Computed values

Calculations on an ordered monolayer of the alcohol C8H18O (R-OH → RO* + H*, R = octyl, H* on a surface anion) on bare AlN(10-10) (4.32 molecules per nm², 2 per cell) with rev-vdW-DF2 yield a number of gauche defects in the chains of 0 per cell, a number of adsorbate–surface bonds averaged over the molecules of 1 per molecule and an average O(molecule)–Al(surface) bond distance of 1.75 Å.